α-cristobalite SiO2(101) with a single-silanol density of 4.9 nm⁻², reaction O-Ta(NMe2)4* + H2O2 → O-Ta(NMe2)3(OOH)* + HNMe2 (co-reactant's ligand exchange; following O-H* + Ta(NMe2)5 → O-Ta(NMe2)4* + HNMe2; the grafted Ta is bonded to one O of the surface), 1.63 nm² surface cell | r2SCAN+rVV10 | slab HOMO energy vs. vacuum after reaction (any gas-phase product removed): -5.28 eV | E_LUMO − E_vac of the slab after reaction, with any gaseous byproduct removed: -1.84 eV | shift in the cell's dipole toward the vacuum after the step and purge of any gaseous product, referenced to the pre-step surface: 0.15 e Å
chlorinated monoclinic HfO2(-111), with 9.2 Cl per nm², ligand transfer Cl* + Ga(CH3)3 → CH3* + GaCl(CH3)2, which hands CH3 to a top Hf atom (originally bonded to 4 O and 3 Cl), 1.31 nm² cell | HSE06-D3(BJ)//r2SCAN+rVV10 (remark: not checked against measurements; a far lower form of the product probably exists; includes the strain of a crowded layer) | energy change of reaction, separated reactants to products after desorption: 0.54 eV | reaction energy with products still adsorbed, relative to the separated reactants: -0.25 eV | energy change on desorption of the gaseous product: 0.79 eV